DFT results

## rhombohedral Bi₄S₂Te (R3̄m, #166)
r²SCAN+rVV10 results
calculated energy band gap: 0.0 eV

## Ca2SnO4 (Pbam)
hybrid DFT (HSE06) results
calculated energy band gap: 4.5 eV
measured: band gap 5.05 eV

## stannite CuGaS₄Zn₂
DD-r²SCANH with spin-orbit coupling results
calculated energy band gap: 3.0 eV

## rhombohedral Ga₂MgS₂Se₂ (R3̄m, #166)
hybrid DFT (HSE06) results
calculated energy band gap: 2.4 eV

## orthorhombic Ca₃O₇Sn₂ (Cmc2₁, #36)
DFT (r2SCAN) results
calculated energy band gap: 3.5 eV

## YBi(PO4)2 (I-4m2)
hybrid DFT (HSE06) results
calculated energy band gap: 6.3 eV

## MgCdSe2 (Pna21)
DD-r²SCANH with spin-orbit coupling results
calculated energy band gap: 3.2 eV

## K2PbIn2O6 (C2/m)
hybrid DFT (HSE06) results
calculated energy band gap: 3.1 eV

## orthorhombic BaMgTe₂ (Pnma, #62)
hybrid DFT (HSE06) results
calculated energy band gap: 2.3 eV

## ScPtAl (P-62m)
DFT-PBEsol results
calculated energy band gap: 0.0 eV

## orthorhombic K₂N₂Si (Ibam, #72)
hybrid DFT (HSE06) results
calculated energy band gap: 3.2 eV

## BaAl2Sb2O7 (R32)
hybrid DFT (HSE06) results
calculated energy band gap: 4.4 eV

## orthorhombic CdMgO₂ (Pmc2₁, #26)
hybrid DFT (HSE06) results
calculated energy band gap: 2.7 eV

## hexagonal AlInO₃ (P6₃/mmc, #194)
hybrid DFT (HSE06) results
calculated energy band gap: 4.1 eV

## YInTe3 (R3m)
r²SCAN+rVV10 results
calculated energy band gap: 0.8 eV

## PbSnTeSe (R3m)
hybrid DFT (HSE06) results
remark: without spin-orbit coupling
calculated energy band gap: 0.4 eV

## rhombohedral Cd₅S₄Se (R3m, #160)
hybrid DFT (HSE06) results
calculated energy band gap: 1.7 eV

## NaTaSiO5 (C2/c)
hybrid DFT (HSE06) results
calculated energy band gap: 5.5 eV

## monoclinic Al₄Ga₂O₉ (C2/m, #12)
DD-r²SCANH with spin-orbit coupling results
calculated energy band gap: 7.3 eV

## tetragonal MgSe₄Zn₃ (I4̄2m, #121)
DD-r²SCANH with spin-orbit coupling results
calculated energy band gap: 3.1 eV

## monoclinic ClSTb (P2₁/c, #14)
r²SCAN+rVV10 results
remark: 4f levels left out
calculated energy band gap: 3.0 eV

## Na6WP4 (P63mc)
hybrid DFT (HSE06) results
calculated energy band gap: 1.9 eV

## tetragonal Ga₂GeSe (I4̄2d, #122)
G0W0 with spin-orbit coupling results
calculated energy band gap: 1.1 eV

## monoclinic Ca₂O₆SnTi (P2₁/c, #14)
hybrid DFT (HSE06) results
calculated energy band gap: 4.8 eV